- Sc2YN3 (space group P-3m1): PBE arithmetic mean of the Voigt and Reuss shear moduli 136.7 GPa, E_VRH 327.9 GPa, single-crystal elastic constant C11 363.2 GPa, single-crystal elastic constant C12 93.26 GPa, single-crystal elastic constant C13 84.73 GPa, single-crystal elastic constant C33 382.0 GPa
- YMn3Nb3Ge6 (space group P6mm), -0.8% biaxial strain in the (0001) plane: r²SCAN magnetic moment 0.53 μB per atom
- Ta2O5 (space group Cmmm), at 7.5 GPa: PBEsol maximum first-shell O–neighbour separation r_max 2.173 angstrom, (V − V0)/V0 -3.018 %
- Mo₃Nb₂Hf₃N₈ (space group Pm), uniaxially strained by +3% along [100], zero transverse strain: PBEsol D(E) averaged from about 0.4 eV below to about 0.4 eV above EF 0.408 states/eV per atom, strain energy 13.01 meV per atom, tension-positive uniaxial stress 12.93 GPa
- Zn₂HgSeTe₂ (space group I4̄m2): PET-OMat-S (machine-learned potential) mean atomic volume 29.7 Å^3/atom
- CuAgLa (space group P6̄m2): PBE a-axis lattice constant 4.580 angstrom, unit-cell parameter c 3.837 angstrom, ρ 7.392 g/cm³, average nearest-neighbor distance 2.852 angstrom
- Mg3Zn2S5 (space group Immm), -2% uniaxial strain along [010]: PBE effective mass of electrons 0.29 m_0
- IrHf₃Si₄ (space group Pm): PBE (remark: doubtful: it includes the strain energy of another functional's geometry) formation energy -0.60 eV atom⁻¹